We ran a mean-field microkinetic model on RPBE//rev-vdW-DF2 (worse than guessing on published processes) on thermal ALD of Ru on Ru(0001) from Ru(Me-amd)2(CO)2, then HI, then H2 (doses: 10 Pa for 2 s then 100 Pa for 10 s then 100 Pa for 10 s, with 5 s purges, Me-amd: N,N'-dimethylacetamidinate) (remark: this model missed its lab check; the precursor already loosens a ligand as it lands; the model has no sink for the precursor's carbon, so any that stays limits growth; no growth of Ru, with solid C favoured; that may be false, as this functional puts deposition too far uphill) and found that its net growth per cycle (GPC) of Ru at 200 °C is 0.00 atoms/nm².